Simulation summary

In the lab, CaSiO3 (phase not stated) shows a refractive index of 1.62. In the lab, CaSiO3 (wollastonite, P-1) shows a size of the birefringence of 0.014 (single crystal, at 589 nm). At the DFT (r2SCAN) level, davemaoite (CaSiO₃) (space group Pm3̄m, cubic) shows a mean clamped-ion dielectric constant of 3.549, a long-wavelength index of refraction (isotropic average) of 1.884 and a n_e − n_o of 0.000.
According to DFT-PBEsol, Bi1 Ir4 P4 Sb3 (space group P1, triclinic) (remark: doubtful) has a mean clamped-ion dielectric constant of 21.46 and a long-wavelength index of refraction (isotropic average) of 4.633.
According to EV93, thallium tantalum sulfide (Tl₃TaS₄) (space group I4̄3m, cubic) has a mean clamped-ion dielectric constant of 5.820, a long-wavelength index of refraction (isotropic average) of 2.412 and a n_e − n_o of 0.000.
In experiments on unstrained V2O5 (Pmmn), the electronic permittivity is 4 and the refractive index is 2.42. At the HLE16 level, B-V₂O₅ ((010) biaxial strain, ε = +4.5%) shows a mean clamped-ion dielectric constant of 8.174 and a long-wavelength index of refraction (isotropic average) of 2.859.
At the DFT-PBEsol level, cesium thallium copper bromide (CsTlCu₂Br₄) (space group I222, orthorhombic) shows a mean clamped-ion dielectric constant of 3.952 and a long-wavelength index of refraction (isotropic average) of 1.988.
As measured, unstrained HfO2 (phase not stated) has an electronic permittivity of 4 (refractive index squared) and a refractive index of 1.95 (infrared). At the DFT (r2SCAN) level, HfO2 (space group P42/nmc) (-1.2% biaxial strain in the (100) plane) shows a mean clamped-ion dielectric constant of 4.753 and a long-wavelength index of refraction (isotropic average) of 2.180.
At the r2SCAN+D3(BJ) level, scandium hafnium tantalum oxide (ScHfTaO₆) (space group P4₂nm, tetragonal) (uniaxial strain ∥ [100]: +4.5%) shows a mean clamped-ion dielectric constant of 4.677 and a long-wavelength index of refraction (isotropic average) of 2.163.
According to DFT (r2SCAN), BaSrCd2F8 (space group Cm) has a mean clamped-ion dielectric constant of 2.332 and a long-wavelength index of refraction (isotropic average) of 1.527.
According to DFT-PBEsol, B1 Cl2 Cs1 O3 Zn2 (space group R32, rhombohedral) has a mean clamped-ion dielectric constant of 2.568, a long-wavelength index of refraction (isotropic average) of 1.603 and a n_e − n_o of -0.005.
At the DFT-PBEsol level, copper bismuth oxide (CuBi₃O₆) (space group P2/m, monoclinic) (remark: doubtful) shows a mean clamped-ion dielectric constant of 10.14 and a long-wavelength index of refraction (isotropic average) of 3.184.
At the r2SCAN+D4 level, chalcopyrite-type CuPN₂ (-3.6% axial strain along [001] at fixed cross-section) shows a mean clamped-ion dielectric constant of 6.028, a long-wavelength index of refraction (isotropic average) of 2.455 and a n_e − n_o of -0.052.
At the DFT-PBEsol level, scandium copper oxide (Sc₃CuO₆) (space group P1̄, triclinic) (remark: doubtful) shows a mean clamped-ion dielectric constant of 7.134 and a long-wavelength index of refraction (isotropic average) of 2.671.